{"formula": "(001) face of silicon (2×1 structure, rest of the surface covered with H)", "case": "band of the scissor of AsH2 bonded to Ge (one mode per cell) at the reacting site after the step AsH3(g) → AsH2* + H* (at the two atoms of one dimer (bare Ge and bare Ge)), 2.4 nm² cell", "xc": "rev-vdW-DF2", "remark": "not checked against measurements; the product may have lower forms", "IIR per cell (E ⊥ surface) [km/mol]": 0.3}
{"formula": "a-SiO2 surface at a coverage of 4.1 OH/nm²", "case": "band of the rock of CH3 bonded to C (mixed with the C-C stretch of CH2 bonded to C and Si; skeletal bend at Si bonded to C and three O; the lower in wavenumber of 2 such; one mode per cell) at the reacting site after the step O-H* + Si(nPr)(OMe)3 → O-Si(nPr)(OMe)2* + MeOH, 1.5 nm² cell", "xc": "r2SCAN+rVV10", "remark": "not checked against measurements; one small patch, and a learned potential made the glass; the product may have lower forms", "IIR per cell (E ⊥ surface) [km/mol]": 4.4}